Computed values

When Ag₂ScRuO₅ [P2₁/c, #14] is calculated with DFT (r2SCAN), the cell volume per atom is 13.0 Å3/atom.
When orthorhombic YB [#63] is calculated with DFT (r2SCAN), the cell volume per atom is 18.3 Å3/atom.
When monoclinic Cr$_2$W$_2$O$_9$ [#15] is calculated with DFT (r2SCAN), the cell volume per atom is 10.9 Å3/atom.
When ScB2C2 [Pbam] is calculated with DFT (r2SCAN), the cell volume per atom is 9.2 Å3/atom.
When triclinic ScMg$_3$W$_6$Si$_8$ [#1] is calculated with DFT (r2SCAN), the cell volume per atom is 15.4 Å3/atom.
We ran DFT (r2SCAN) on tetragonal Ti$_2$VCoZnSi [#129] and found that its cell volume per atom is 13.7 Å3/atom.
We ran DFT (r2SCAN) on monoclinic Ba$_3$La$_2$Sb$_4$ [#15] and found that its cell volume per atom is 38.3 Å3/atom.
When trigonal Sc$_3$AlCrN$_5$ [#156] is calculated with DFT (r2SCAN), the cell volume per atom is 10.7 Å3/atom.